Simulation summary

Calculations on V_F^{×} (site 1 of 2) in tetragonal lithium hexafluoroplatinate(IV) [P42/mnm] (36-atom cell, from the pure elements) with N12 (remark: doubtful: it includes the strain energy of another functional's geometry) yield an E_form of 3.26 eV. With HSE06, we obtain for H_i^{×} in trigonal barium bromide [P31m] (27-atom cell, Br-rich) (remark: doubtful: it includes the strain energy of another functional's geometry) an E_form of 2.26 eV. With vdW-DF-cx, we obtain for V_Pb^{×} (site 1 of 6) in monoclinic ordered PbS0.5Se0.5 [Pm] (24-atom cell, from the pure elements) (remark: doubtful: it includes the strain energy of another functional's geometry) an E_form of 2.29 eV. With HSE06, we obtain for V_Hf^{×} (13-fold site) in monoclinic Co2Hf3Si4 (cobalt hafnium silicide) [C2/m] (27-atom cell, from the pure elements) (remark: doubtful: it includes the strain energy of another functional's geometry) an E_form of 3.29 eV. Calculations on a neutral Zn vacancy in CaCuZnAl [R3m] (32-atom cell, from the pure elements) with r2SCAN yield an E_form of 0.94 eV. Calculations on a neutral La vacancy in La2Pt3AgSn4 [P-4m2] (30-atom cell, from the pure elements) with r2SCAN+SOC (remark: doubtful: it includes the strain energy of another functional's geometry) yield an E_form of 4.38 eV. With MACE-MPA-0 (machine-learned potential), we obtain for V_Ni^{×} (site 3 of 3) in orthorhombic intermetallic IrCo6Ni5 [Cmmm] (36-atom cell, from the pure elements) an E_form of 1.75 eV. With optB88-vdW, we obtain for a neutral Ti vacancy in TiPtTe4 [P-3m1] (24-atom cell, from the pure elements) (remark: doubtful: it includes the strain energy of another functional's geometry) an E_form of 2.74 eV. Calculations on V_Ta^{×} (next to 1 Al, 6 Ta and 7 W) in monoclinic intermetallic Ta6W5Al [C2/m] (24-atom cell, from the pure elements) with r2SCAN+SOC (remark: doubtful: it includes the strain energy of another functional's geometry) yield an E_form of 4.88 eV. Calculations on H_i^{×} in tetragonal VNbMo2O10 (vanadium niobium molybdenum oxide) [P4mm] (28-atom cell, from the pure elements) with HSE06 (remark: doubtful: it includes the strain energy of another functional's geometry) yield an E_form of 1.32 eV. With r2SCAN+rVV10, we obtain for V_F^{×} in monoclinic PbBiO2F [P21/m] (30-atom cell, from the pure elements) an E_form of 4.97 eV. Calculations on Ni_Pt^{×} in tetragonal intermetallic HfPtNiZn [I-4m2] (32-atom cell, from the pure elements) with r2SCAN yield an E_form of 1.36 eV. With HSE06, we obtain for Vac_Ta^{×} (14-fold site) in hexagonal intermetallic Ta4V3 [P6/mmm] (28-atom cell, V-rich) (remark: doubtful: it includes the strain energy of another functional's geometry) an E_form of 3.63 eV. With PBEsol, we obtain for O_i^{×} in tetragonal intermetallic Co2PtNi [P4/mmm] (32-atom cell, from the pure elements) an E_form of -0.46 eV. Calculations on a neutral Te vacancy (site 4 of 7) in CdZn6Te7 [R3m] (42-atom cell, from the pure elements) with HSE06 yield an E_form of 3.31 eV. Calculations on V_Se^{×} (next to 2 Mg and 4 Pb) in triclinic MgPbSe2 (magnesium lead selenide) [P-1] (32-atom cell, from the pure elements) with HSE06 (remark: doubtful: it includes the strain energy of another functional's geometry) yield an E_form of 2.61 eV. With r2SCAN, we obtain for a neutral Pd-on-Ta antisite in TaNb6Pd [I4/mmm] (32-atom cell, from the pure elements) an E_form of -0.57 eV. Calculations on a neutral P-on-Ni antisite in HfNi4P2 [P42/mnm] (28-atom cell, from the pure elements) with PBEsol yield an E_form of 1.40 eV. Calculations on a neutral Be vacancy in BeO [Pm-3n] (48-atom cell, O-rich) with PBEsol yield an E_form of 2.73 eV. Calculations on a neutral Sn vacancy (next to 2 Ge and 2 Si) in Sn3GeSi2 [I-4m2] (30-atom cell, from the pure elements) with PBEsol yield an E_form of 2.95 eV. Calculations on Cu_i^{×} in rhombohedral PtNi3O6 (platinum nickel oxide) [R3] (40-atom cell, from the pure elements) with PBEsol (remark: doubtful: the cell isn't fully relaxed) yield an E_form of 2.51 eV. With PET-OMat-S (machine-learned potential), we obtain for a neutral Xe interstitial in Y6RhIn2 [P-62m] (27-atom cell, from the pure elements) (remark: doubtful) an E_form of 3.25 eV. Calculations on Al_Ge^{×} in trigonal Y3CuAl3Ge2 (yttrium copper aluminum germanide) [P31m] (27-atom cell, from the pure elements) with vdW-DF3-opt2 (remark: doubtful: it includes the strain energy of another functional's geometry) yield an E_form of 0.87 eV. Calculations on V_Ti^{×} (next to 4 Mn, 8 Rh and 2 Ti) in tetragonal intermetallic Ti3MnRh4 [P4/mmm] (32-atom cell, from the pure elements) with PET-OMat-S (machine-learned potential) (remark: not the ground state) yield an E_form of 2.44 eV.